DFT results

HfCr2Pt9 [P4/mmm, no. 123] was studied in r2SCAN, where its plasma frequency equals 4.10 eV, its rms Fermi velocity equals 3.16 ×10⁵ m/s, its resistivity times mean free path equals 11.3 ×10⁻¹⁶ Ω m², its lowest plasma frequency equals 3.43 eV, its highest plasma frequency equals 4.39 eV and its resistivity times mean free path along best axis equals 9.73 ×10⁻¹⁶ Ω m².
Within r2SCAN+rVV10 shifted to the HSE06 gap, Ba3CaS4 [P4/mmm, no. 123] is found to have a refractive index at long wavelengths of 2.11, an electronic permittivity of 4.46, a refractive index at 589 nm of 2.21, a birefringence at long wavelengths of 0.006, a birefringence at 589 nm of 0.008 and a Abbe number of 15.
Within r2SCAN, LaRhGe2Si [I4mm, no. 107] is found to have a formation energy of -0.8 eV/atom.
Fischer's salt (K3Co(NO2)6) was studied in r2SCAN+U, where its bulk modulus equals 27 GPa.
AcPuO5 [Immm] was studied in r2SCAN shifted to the HSE06 gap, where its onset of direct absorption at 1 per μm equals 3.16 eV, its calculated onset above band gap equals 0.21 eV, its onset of direct absorption at 10 per μm equals 3.28 eV, its direct absorption at 589 nm equals 0.00 per μm and its efficiency of an ideal solar cell 0.5 μm thick by direct absorption equals 3.0 %.
Within r2SCAN+rVV10, TlNpBr5 [C2/c, no. 15] is found to have a formation energy of -1.4 eV/atom.
CsHgTe [Immm] was studied in r2SCAN+rVV10, where its distance to the next valence band equals 0.92 eV.
TbCmV2O8 [I-4m2] was studied in r2SCAN shifted to the HSE06 gap (remark: 4f levels left out), where its onset of direct absorption at 1 per μm equals 4.37 eV, its calculated onset above band gap equals 0.33 eV, its onset of direct absorption at 10 per μm equals 4.89 eV, its direct absorption at 589 nm equals 0.00 per μm and its efficiency of an ideal solar cell 0.5 μm thick by direct absorption equals 0.0 %.
Within r2SCAN, Pt2AgIn [P4/mmm, no. 123] is found to have a states at the Fermi level of 0.25 per eV per atom.
Within r2SCAN+U, Tl2Co(SO4)2·6H2O Tutton salt is found to have a distance to the next valence band of its spin of 0.00 eV and a distance to the valence top of the other spin of 0.28 eV.
Within HSE06, LiCa2CoH6 [Fm-3m, no. 225] is found to have a calculated least direct gap of 2.11 eV.
Hf4Mo2C3As3 [C2/c, no. 15] was studied in r2SCAN, where its band centre from the Fermi level (filled shells, As 4s) equals -11.68 eV, its electrons per atom (filled shells, As 4p) equals 3.7 and its band centre from the Fermi level (filled shells, As 4p) equals -3.69 eV.
Within r2SCAN+rVV10, Tl4Y3UTe8 [R-3m, no. 166] is found to have an electron density of states mass of 2.2 m_e, an effective density of conduction states at 300 K of 8.1e+19 per cm³, a distance to the next conduction band of its spin of 0.00 eV, a hole mass of 16 m_e, a hole density of states mass of 11 m_e and an effective density of valence states at 300 K of 8.8e+20 per cm³.
C30H22Cl4CuN8O4 [P-1, no. 2] was studied in r2SCAN+rVV10, where its gap slope with pressure equals -76.5 meV/GPa, its calculated gap slope with log volume equals 0.95 eV, its calculated least direct gap slope with log volume equals 1.56 eV and its hydrostatic bulk modulus equals 12.5 GPa.
AgZn2WO6 [P21/c, no. 14] was studied in r2SCAN, where its volume equals 11 Å³/atom.
Within r2SCAN, Sc2PdSn [P21/m, no. 11] is found to have a mean Bader charge (Sc) of 1.54 e, a mean Bader charge (Pd) of -1.78 e and a mean Bader charge (Sn) of -1.29 e.
SrLa3MgAlO8 [Amm2] was studied in HSE06, where its calculated least direct gap equals 4.26 eV and its calculated band gap with spin-orbit coupling equals 4.16 eV.
Within r2SCAN, LaPt2Ge3 [I4/mmm, no. 139] is found to have a field gradient Vzz (La) of 0.58 ×10²¹ V/m², a field gradient's asymmetry (La) of 0.00, a quadrupole coupling size (La) of 2.91 MHz and a highest NQR line (La) of 0.623 MHz.
Ba3Fe2PtO9 [P63mc, no. 186] was studied in r2SCAN+U, where its hole mass (in the ab plane) equals 5.4 m_e and its hole mass (along c) equals 14 m_e.
Within r2SCAN+SOC, Lu4Hf3O12 [P-1, no. 2] is found to have a valence spin splitting of 0.00 meV, a valence spin splitting coefficient α of 0.00 eV Å, a conduction spin splitting of 0.00 meV and a conduction spin splitting coefficient α of 0.00 eV Å.
Within r2SCAN shifted to the HSE06 gap, Ba2CuO3 [Immm, no. 71] is found to have a refractive index at 589 nm (along a) of 1.96, a refractive index at 589 nm (along b) of 3.17 and a refractive index at 589 nm (along c) of 2.12.
Within r2SCAN, Zr2AgAl [P4/mmm, no. 123] is found to have a shear modulus of 39.2 GPa, a Young's modulus of 105 GPa, a Poisson ratio of 0.34, a density of 6.80 g/cm³, a hydrostatic bulk modulus of 109 GPa and a universal anisotropy index of 2.6.
V12As7 [P-6] was studied in r2SCAN, where its resistivity times mean free path along worst axis equals 74.8 ×10⁻¹⁶ Ω m² and its spin polarisation of current equals 43 %.
Within r2SCAN+rVV10, AgHgS [C2/m, no. 12] is found to have a mean Bader charge (Ag) of 0.32 e, a mean Bader charge (Hg) of 0.33 e and a mean Bader charge (S) of -0.64 e.
Within r2SCAN, TiP4O12 [C2/c] is found to have a field gradient Vzz (Ti) of -4.68 ×10²¹ V/m², a field gradient's asymmetry (Ti) of 0.40, a quadrupole coupling size (Ti) of 27.9 MHz and a highest NQR line (Ti) of 5.89 MHz.
Within r2SCAN+U, Nb9MoO25 [C2, no. 5] is found to have a mean Bader basin volume (Nb) of 9.5 Å³, a mean Bader basin volume (Mo) of 10.3 Å³ and a mean Bader basin volume (O) of 15.1 Å³.
Within r2SCAN+U, KCrW2O8 [P-3m1] is found to have a sizes of spin moments (with spin-orbit coupling, Cr) of 2.38 μB.
Zr2MnZn [P4/mmm, no. 123] was studied in r2SCAN, where its absorption of a small sphere in water (400 to 700 nm) equals 16 μm²/μm³ and its absorption of a small sphere in water (700 to 1350 nm) equals 5.5 μm²/μm³.
Ba2Pd3PtAs4 [P-4m2, no. 115] was studied in r2SCAN, where its electrons per atom (filled shells, As 4s) equals 1.7, its band centre from the Fermi level (filled shells, As 4s) equals -11.13 eV, its electrons per atom (filled shells, As 4p) equals 3.8 and its band centre from the Fermi level (filled shells, As 4p) equals -3.46 eV.
Within r2SCAN, Mg3Co2Si [Fd-3m, no. 227] is found to have a nearest neighbours (Co–Si) of 2.41 Å and a nearest neighbours (Mg–Co) of 2.75 Å.
HfVSi2O7 [C2, no. 5] was studied in r2SCAN+U, where its elastic constant (C44) equals 106 GPa, its elastic constant (C55) equals 99.4 GPa, its elastic constant (C66) equals 70.8 GPa, its elastic constant (C15) equals -13.5 GPa, its elastic constant (C25) equals 37.2 GPa and its elastic constant (C35) equals 17.2 GPa.
C6H22BiCl6N3O [P-1] was studied in r2SCAN+rVV10, where its energy above hull equals 52 meV/atom, its cohesive energy equals 3.76 eV/atom, its density equals 2.25 g/cm³ and its formation energy with spin-orbit coupling equals -0.537 eV/atom.